Simulation summary

Q: What does DD-PBE0 on HSE06 geometries give for a substitutional B impurity at the Si site complexed with a substitutional Ge impurity at the Si site in quartz (silica) (P3₂21, #154) (charge 0, spin 1/2, about C1 symmetry, nucleus: O with 1 Ge at 1.77 Å, with the most spin)?
A: The isotropic ¹⁷O hyperfine coupling a is -48.5 MHz, the axial ¹⁷O hyperfine coupling b (A∥ = a + 2b) is -139 MHz, the quadrupole coupling eQVzz/h of ¹⁷O is -15.1 MHz and the net spin on the atom (in its Voronoi cell) is 0.975 electrons.

Q: What does HSE06 hybrid DFT give for a Mo interstitial defect in baddeleyite-type hafnium oxide (charge -1, spin 1/2, about C1 symmetry, nucleus: O with 4 Hf at 2.12 to 2.33 Å and 1 Mo at 2.36 Å, 2.36 Å from the atom with the most spin)?
A: The isotropic ¹⁷O hyperfine coupling a is -15.1 MHz, the axial ¹⁷O hyperfine coupling b (A∥ = a + 2b) is 1.08 MHz, the quadrupole coupling eQVzz/h of ¹⁷O is -1.54 MHz, the field-gradient asymmetry η is 0.83, the net spin on the atom (in its Voronoi cell) is 0.029 electrons and the net s spin on the atom (in its PAW sphere) is 0.002 electrons.